First-principles data

V2CuAl (P4/mmm) by DFT (PBEsol) -> DOS within ~0.2 eV of E$_F$ 0.897 states/eV per atom, Fermi-surface average of v$_F$ 3.063 10⁵ m/s, isotropically averaged Drude plasma energy 4.791 eV, in-plane Drude plasma frequency 5.546 eV, c-axis unscreened plasma energy 2.714 eV, ρ × λ (directional average) 8.297 10⁻¹⁶ Ω m²